Q: What does DD-PBE0 on HSE06 geometries give for the C-Nb pair (C$_{O}$–Nb$_{Zr}$) in baddeleyite (ZrO$_{2}$) (charge -2, spin 1/2, on the O site with 4 Zr at a mean 2.21 Å, about C1 symmetry, nucleus: Zr with 7 O at 2.06 to 2.27 Å, 3.46 Å from the atom with the most spin)?
A: The Voronoi spin population of the atom is 0.006 electrons.

Q: What does harmonic transition-state theory on r2SCAN+rVV10//rev-vdW-DF2 give for SiI$_{3}$(ads) → SiI$_{2}$(ads) + I(ads) on CoSi$_{2}$(110) with mixed Co/Si termination (remark: the same calculation in rev-vdW-DF2 missed its lab check on barriers; no saddle, as the path falls straight to the products)?
A: The decadic logarithm of the forward rate coefficient in s⁻¹ at 200 °C is 12.5, the decadic logarithm of the forward rate coefficient in s⁻¹ at 300 °C is 12.5 and the decadic logarithm of the forward rate coefficient in s⁻¹ at 400 °C is 12.5.